Calculated properties

optB88-vdW//rev-vdW-DF2 gives dissociation of adsorbed CH$_3$F into CH$_3$* and F* on Si-terminated NbSi$_2$(10$\bar{1}$2) (remark: the same calculation in rev-vdW-DF2 missed its lab check; a structure isn't fully relaxed) an energy barrier for the surface reaction from the adsorbed initial state of 0.73 eV and an apparent activation energy relative to the gas-phase reactant of 0.47 eV.
optB88-vdW//rev-vdW-DF2 gives the reaction CH2CH* → CH2* + CH* on Al/Co-terminated CoAl(110) (remark: the same calculation in rev-vdW-DF2 missed its lab check) an energy barrier for the surface reaction from the adsorbed initial state of 1.25 eV.
rev-vdW-DF2 gives cyclo[C(CH(CH$_2$)$_2$)CCHC(CH$_3$)(O)CCH]* → cyclo[C(CH(CH)(CH$_2$))CCHC(CH$_3$)(O)CCH]* + H* on Ru(10$\bar{1}$5) (remark: this method missed its lab check) an energy barrier for the surface reaction from the adsorbed initial state of 0.47 eV.
optB88-vdW//rev-vdW-DF2 predicts that AlH(CH$_3$)$_2$Br* → AlH(CH$_3$)Br* + CH$_3$* on the Al-terminated γ-TiAl (110) surface (remark: the same calculation in rev-vdW-DF2 missed its lab check; a bond is so stretched that an adsorbate may be little more than its pieces; further bonds break past the saddle) has an energy barrier for the surface reaction from the adsorbed initial state of 0.26 eV.
RPBE//rev-vdW-DF2 predicts that CHC* dissociation into CH* and C* on Mo(110) has an energy barrier for the surface reaction from the adsorbed initial state of 1.30 eV.
optB88-vdW//rev-vdW-DF2 predicts that the surface reaction CH$_2$N_ads → HCN_ads + H_ads on TiN(100), N/Ti termination (remark: the same calculation in rev-vdW-DF2 missed its lab check; the top lies below the separated reactants or products) has an energy barrier for the surface reaction from the adsorbed initial state of 0.87 eV.
rev-vdW-DF2 predicts that CHOH* dissociation to COH* + H* over ε-TaN(10$\bar{1}$1) with N termination (remark: this method missed its lab check) has an energy barrier for the surface reaction from the adsorbed initial state of 0.71 eV.
RPBE//rev-vdW-DF2 predicts that the reaction Co(iPr-amd)2* → Co(CH3CH(CH2)NC(CH3)NCH(CH3)CH3)(iPr-amd)* + H* on Co(0001) (iPr-amd: N,N'-diisopropylacetamidinate) (remark: may be bound too weakly, as this method favours another spin; the reactant is unbound in this method, so this means little) has an energy barrier for the surface reaction from the adsorbed initial state of 1.54 eV.
rev-vdW-DF2 predicts that SiClOH* dissociation to OH* and SiCl* on the silicon-terminated hexagonal MoSi$_2$(10$\bar{1}$1) surface (remark: this method missed its lab check) has an energy barrier for the surface reaction from the adsorbed initial state of 0.24 eV.
rev-vdW-DF2 gives the reaction Ir(cod)* → Ir(cyclo[CCH2CH2CHCHCH2CH2CH])* + H* on Ir(211) (cod: 1,5-cyclooctadiene) (remark: this method missed its lab check) an energy barrier for the surface reaction from the adsorbed initial state of 0.16 eV.
RPBE//rev-vdW-DF2 predicts that CHC(O)CH$_2$O(ads) → CHC(O)CHO(ads) + H(ads) on the Cu(111) surface has an energy barrier for the surface reaction from the adsorbed initial state of 1.12 eV.
r2SCAN+rVV10//rev-vdW-DF2 predicts that the CH$_3$CH* → CH$_3$* + CH* step on the Ni/Si-terminated NiSi(010) slab (bulk axes ordered b < a < c) (remark: the same calculation in rev-vdW-DF2 missed its lab check; the surface itself rearranges) has an energy barrier for the surface reaction from the adsorbed initial state of 1.74 eV.
RPBE//rev-vdW-DF2 predicts that the reaction Mo((CH3)3CN)* → MoN* + CH3C(CH3)CH3* on Mo/N-terminated β-Mo2N(001) (remark: the program warned about an electronic state; the barrier may be too low, as DFT didn't follow the whole path) has an energy barrier for the surface reaction from the adsorbed initial state of 1.37 eV.
rev-vdW-DF2 predicts that the reaction Pt(CH2CHCH)* → Pt* + CH2CHCH* on Si-terminated PtSi(011) (axes b < a < c) (remark: this method missed its lab check) has an energy barrier for the surface reaction from the adsorbed initial state of 0.22 eV.
RPBE//rev-vdW-DF2 gives the reaction Ni(CH3C(CH2)CH3)Cl* → NiCl* + CH3C(CH2)CH3* on Al/Ni-terminated NiAl(110) (remark: only an estimate, as no saddle converged) an energy barrier for the surface reaction from the adsorbed initial state of 1.55 eV.
RPBE//rev-vdW-DF2 gives dissociation of adsorbed CH$_3$CC into CH$_2$CC* and H* on Al-terminated Al$_3$Ta(110) an energy barrier for the surface reaction from the adsorbed initial state of 1.58 eV.